DFT results

HSE06 hybrid DFT run on La3MoO6 (R-3), neutral Cu interstitial, 40-atom cell (remark: not the ground state) finished: displacement d_max of the most displaced host atom = 0.342 Å
r2SCAN meta-GGA run on AgTl2CrCl6 (C2/m, #12), neutral chlorine self-interstitial (Cl(i)), simulation box of 30 atoms finished: displacement d_max of the most displaced host atom = 3.432 Å
r2SCAN meta-GGA run on Zr3GaO (Cmcm), neutral Zr vacancy (14-fold site), 30-atom cell finished: displacement d_max of the most displaced host atom = 0.173 Å
HSE06 hybrid DFT run on YBiO2F2 (P-4m2, #115), neutral oxygen self-interstitial (O(i)), simulation box of 24 atoms finished: displacement d_max of the most displaced host atom = 0.289 Å
r2SCAN meta-GGA run on KBaVF6 (P3m1, #156), neutral potassium self-interstitial (K(i)), simulation box of 27 atoms finished: displacement d_max of the most displaced host atom = 1.818 Å
r2SCAN meta-GGA run on Si7C3 (I-4m2), neutral Si vacancy (site 3 of 4), 50-atom cell finished: displacement d_max of the most displaced host atom = 2.187 Å
r2SCAN meta-GGA run on Ba2Mg2Sb3 (P-1, #2), neutral magnesium self-interstitial (Mg(i)), simulation box of 28 atoms finished: displacement d_max of the most displaced host atom = 0.459 Å
r2SCAN meta-GGA run on Ti4GaGe7 (C2, #5), neutral gallium monovacancy (VGa), simulation box of 48 atoms finished: displacement d_max of the most displaced host atom = 0.129 Å
rVV10 run on W2MoVTe8 (Imm2), neutral Te interstitial, 24-atom cell finished: displacement d_max of the most displaced host atom = 1.715 Å
r2SCAN meta-GGA run on Y2Pd5Si2 (P4/mmm, #123), neutral argon interstitial (Ar(i)), simulation box of 36 atoms finished: displacement d_max of the most displaced host atom = 0.484 Å
r2SCAN meta-GGA run on VW4O12 (I4/mmm, #139), neutral boron interstitial (B(i)), simulation box of 34 atoms finished: displacement d_max of the most displaced host atom = 0.296 Å
r2SCAN meta-GGA run on La5YAs6 (C2/m, #12), neutral yttrium self-interstitial (Y(i)), simulation box of 36 atoms finished: displacement d_max of the most displaced host atom = 0.432 Å
r2SCAN meta-GGA run on Sc2Ru3Ni (R-3m, #166), neutral oxygen interstitial (O(i)), simulation box of 24 atoms finished: displacement d_max of the most displaced host atom = 0.212 Å
r2SCAN meta-GGA run on Ca2Pd3Au (R-3m, #166), neutral hydrogen interstitial (H(i)), simulation box of 24 atoms finished: displacement d_max of the most displaced host atom = 0.086 Å
r2SCAN meta-GGA run on Cs3GeF7 (P4/mbm, #127), neutral cesium self-interstitial (Cs(i)), simulation box of 44 atoms finished: displacement d_max of the most displaced host atom = 1.232 Å
DFT (PBEsol) run on AuCu3Sn2Bi2 (P3m1, #156), neutral bismuth self-interstitial (Bi(i)), simulation box of 32 atoms finished: displacement d_max of the most displaced host atom = 2.728 Å
r2SCAN meta-GGA run on SnSi6 (C2/m), neutral Li interstitial, 42-atom cell finished: displacement d_max of the most displaced host atom = 0.079 Å
r2SCAN meta-GGA run on BaCuGa3 (I4mm, #107), neutral oxygen interstitial (O(i)), simulation box of 25 atoms finished: displacement d_max of the most displaced host atom = 0.275 Å
r2SCAN+rVV10 run on Pb2Bi2S3Po2 (P-3m1, #164), neutral helium interstitial (He(i)), simulation box of 36 atoms finished: displacement d_max of the most displaced host atom = 0.126 Å
r2SCAN meta-GGA run on Y6ScInN8 (P2/m, #10), neutral scandium self-interstitial (Sc(i)), simulation box of 32 atoms (remark: doubtful: the result may have an error that comes from the set-up or the analysis) finished: displacement d_max of the most displaced host atom = 2.031 Å
r2SCAN meta-GGA run on RuOsTe4 (P2/m, #10), neutral osmium self-interstitial (Os(i)), simulation box of 24 atoms finished: displacement d_max of the most displaced host atom = 2.537 Å
r2SCAN meta-GGA run on Ti4P3 (I-43d), neutral N interstitial, 28-atom cell finished: displacement d_max of the most displaced host atom = 0.627 Å
DFT (PBEsol) run on Pt2PdF9 (P321), neutral Pt interstitial, 36-atom cell finished: displacement d_max of the most displaced host atom = 1.667 Å
r2SCAN meta-GGA run on In3PSb2 (P-3m1), neutral In interstitial, 24-atom cell finished: displacement d_max of the most displaced host atom = 0.494 Å
r2SCAN meta-GGA run on Rb2P3 (Fmmm, #69), neutral fluorine interstitial (F(i)), simulation box of 30 atoms finished: displacement d_max of the most displaced host atom = 0.336 Å
DFT (PBEsol) run on Mg6In8Ga (R-3, #148), neutral indium self-interstitial (In(i)), simulation box of 30 atoms finished: displacement d_max of the most displaced host atom = 0.448 Å
r2SCAN meta-GGA run on Ta3W13 (Amm2), neutral C interstitial, 32-atom cell finished: displacement d_max of the most displaced host atom = 0.340 Å
DFT (PBEsol) run on In6AlPAs6 (Imm2, #44), neutral phosphorus self-interstitial (P(i)), simulation box of 28 atoms finished: displacement d_max of the most displaced host atom = 1.215 Å
r2SCAN meta-GGA run on La2Pt4GaAl3 (P-4m2, #115), neutral hydrogen interstitial (H(i)), simulation box of 40 atoms finished: displacement d_max of the most displaced host atom = 0.059 Å
r2SCAN meta-GGA run on MgTi4N5 (Immm, #71), neutral nitrogen self-interstitial (N(i)), simulation box of 50 atoms finished: displacement d_max of the most displaced host atom = 0.644 Å
DFT (PBEsol) run on Sn4GeS4Se (Cm, #8), neutral germanium self-interstitial (Ge(i)), simulation box of 30 atoms (remark: doubtful: the result may have an error that comes from the set-up or the analysis) finished: displacement d_max of the most displaced host atom = 2.157 Å
r2SCAN meta-GGA run on Ba2GaAsO (P-1, #2), neutral arsenic monovacancy (VAs), simulation box of 30 atoms finished: displacement d_max of the most displaced host atom = 0.138 Å